According to r2SCAN meta-GGA, the (001) surface of ScAg2Zn (space group Cmcm) (9.2 Å film) has a mean distance to the nearest neighbour of 2.795 Å, a distance between the film's outermost nuclei of 7.040 Å and a shortest distance between two atoms of 2.755 Å. According to HSE06 hybrid DFT, the (100) surface of BaSrCdPBi (space group Cmc21) (9.2 Å film) has a mean distance to the nearest neighbour of 2.852 Å, a distance between the film's outermost nuclei of 7.303 Å and a shortest distance between two atoms of 2.559 Å. At the r2SCAN meta-GGA level, Al1 Au1 Nb1 (112̄0) (space group #194) (thickness t = 6.6 Å) shows a mean distance to the nearest neighbour of 2.685 Å, a distance between the film's outermost nuclei of 4.736 Å and a shortest distance between two atoms of 2.578 Å. At the r2SCAN meta-GGA level, Au1 Bi1 Te1 (0 0 1) (space group #198) (thickness t = 10.3 Å) shows a mean distance to the nearest neighbour of 2.827 Å, a distance between the film's outermost nuclei of 9.377 Å and a shortest distance between two atoms of 2.796 Å. According to HSE06 hybrid DFT, Mg1 Te2 Zn1 (0 1 0) (space group #33) (thickness t = 8.9 Å) has a mean distance to the nearest neighbour of 2.646 Å, a distance between the film's outermost nuclei of 7.205 Å and a shortest distance between two atoms of 2.575 Å. At the r2SCAN meta-GGA level, Cr3 Ru1 (1 1 0) (space group #123) (thickness t = 4.0 Å) (remark: doubtful) shows a mean distance to the nearest neighbour of 2.555 Å, a distance between the film's outermost nuclei of 2.152 Å and a shortest distance between two atoms of 2.549 Å. According to r2SCAN meta-GGA, D019 Ti₃Sn (101̄0) (space group #194) (thickness t = 15.2 Å) has a mean distance to the nearest neighbour of 2.868 Å, a distance between the film's outermost nuclei of 13.73 Å and a shortest distance between two atoms of 2.798 Å. At the r2SCAN meta-GGA level, As1 La2 P1 (112̄0) (space group #166) (thickness t = 6.4 Å) shows a mean distance to the nearest neighbour of 2.983 Å, a distance between the film's outermost nuclei of 4.382 Å and a shortest distance between two atoms of 2.945 Å. According to r2SCAN meta-GGA, K3 S4 W1 (0 0 1) (space group #217) (thickness t = 15.2 Å) has a mean distance to the nearest neighbour of 2.568 Å, a distance between the film's outermost nuclei of 13.95 Å and a shortest distance between two atoms of 2.222 Å. At the r2SCAN meta-GGA level, Au4 In2 Sb1 Sn1 (1 0 0) (space group #139) (thickness t = 14.0 Å) shows a mean distance to the nearest neighbour of 2.797 Å, a distance between the film's outermost nuclei of 11.42 Å and a shortest distance between two atoms of 2.731 Å. At the r2SCAN meta-GGA level, the (11-20) surface of Rh3Co4 (space group R-3m) (5.2 Å film) shows a mean distance to the nearest neighbour of 2.433 Å, a distance between the film's outermost nuclei of 3.921 Å and a shortest distance between two atoms of 2.338 Å. According to DFT (PBEsol), the (001) surface of Ca2Ni (space group Cmcm) (7.9 Å film) has a mean distance to the nearest neighbour of 2.604 Å, a distance between the film's outermost nuclei of 6.537 Å and a shortest distance between two atoms of 2.245 Å.